We ran PW91 on rhombohedral VTlCGe (R3m) (remark: doubtful: it includes the strain energy of another functional's geometry) and found that its formation energy is 0.88 eV atom⁻¹. We ran BLYP on monoclinic ReTiNb2 (P2/m) (remark: doubtful: it includes the strain energy of another functional's geometry) and found that its formation energy is -0.13 eV atom⁻¹. When TiZn (P-6m2) is calculated with MACE-MPA-0 (machine-learned potential), the formation energy is 0.00 eV atom⁻¹. When Ga6AlSb3As4 (R3m) is calculated with DFT (PBE) (remark: doubtful: it includes the strain energy of another functional's geometry), the formation energy is -0.24 eV atom⁻¹. When ZnTiCo6C2 (P4/mmm) is calculated with DFT (PBE) (remark: doubtful: it includes the strain energy of another functional's geometry), the formation energy is -0.16 eV atom⁻¹. We ran SevenNet-l3i5 (machine-learned potential) on TaMoC2 (Pmm2) and found that its formation energy is -0.17 eV atom⁻¹. We ran DFT (LDA) on orthorhombic Co9Fe (Amm2) (remark: doubtful: it includes the strain energy of another functional's geometry) and found that its formation energy is 0.08 eV atom⁻¹. We ran DFT (PBE) on trigonal zinc tin nitride (ZnSnN2) (P3m1) and found that its formation energy is 0.16 eV atom⁻¹. We ran DFT (PBE) on orthorhombic NiCoFe2B2 (Fmm2) and found that its formation energy is -0.24 eV atom⁻¹. We ran r2SCAN+rVV10 on monoclinic SnPTe3 (C2/m) (remark: doubtful: it includes the strain energy of another functional's geometry) and found that its formation energy is 0.00 eV atom⁻¹. When trigonal Ta2TiC2Si (P-3m1) is calculated with DFT (PBEsol), the formation energy is -0.63 eV atom⁻¹. We ran PBE+D3(BJ) on monoclinic Mo4SSe7 (Pm) and found that its formation energy is -0.72 eV atom⁻¹. We ran r2SCAN+D4 on orthorhombic Au3InO2 (Cmme) and found that its formation energy is -0.12 eV atom⁻¹. We ran PBEsol+D3(BJ) on Ba2CuS3 (P-6) (remark: doubtful: it includes the strain energy of another functional's geometry) and found that its formation energy is -1.11 eV atom⁻¹. When TiO2 (I41/amd) is measured, the formation enthalpy is -935 kJ/mol (anatase, 298 K). We ran DFT (PBE) on anatase TiO2 (I41/amd) and found that its formation energy is -3.07 eV atom⁻¹. When monoclinic Co7PtGe7Si (Cm) is calculated with MACE-MPA-0 (machine-learned potential), the formation energy is -0.30 eV atom⁻¹. When trigonal Al2GaP3 (P3m1) is calculated with PET-MAD-S 1.6 (machine-learned potential), the formation energy is -0.67 eV atom⁻¹. When orthorhombic Sn2Cu3Bi3 (Pmm2) is calculated with MS2 (remark: doubtful: it includes the strain energy of another functional's geometry), the formation energy is 0.17 eV atom⁻¹. When tetragonal TaV4C5 (I4/mmm) is calculated with DFT (LDA), the formation energy is -0.50 eV atom⁻¹. When orthorhombic AgCsCl2 (Cmcm) is calculated with PET-OMat-S (machine-learned potential), the formation energy is -1.37 eV atom⁻¹. When monoclinic RuHfSn2O6 (C2/m) is calculated with DFT (PBE), the formation energy is -1.64 eV atom⁻¹. We ran MACE-MPA-0 (machine-learned potential) on tetragonal Ga6PdLa (P4/mmm) and found that its formation energy is -0.55 eV atom⁻¹. We ran r2SCAN+D3(BJ) on rhombohedral Sc2F3Br3 (R3) (remark: doubtful: it includes the strain energy of another functional's geometry) and found that its formation energy is -3.11 eV atom⁻¹. We ran PET-MAD-S 1.6 (machine-learned potential) on rhombohedral VTaCN (R3m) and found that its formation energy is -0.94 eV atom⁻¹.